First-principles data

methylated amorphous SiO2 (a model of SiOCH), with 2.8 Si-CH3 and 1.4 OH per nm², reaction [CO2]H* + RuO4 → [CO2]ORuO2(OH)* at a full inhibitor layer of HCOOH (bound by HCOOH + OH* → CHO2* + H2O; 1.4 per nm²), 1.45 nm² cell
functional: HSE06-D3(BJ)//r2SCAN+rVV10
remark: not checked against measurements; one patch of a glass that a learned potential made; the slab may have a lower form
apparent activation energy relative to the separated reactants: 0.30 eV
activation barrier relative to the adsorbed state: 0.91 eV
reaction energy with the products still adsorbed, referenced to the separated reactants: -2.81 eV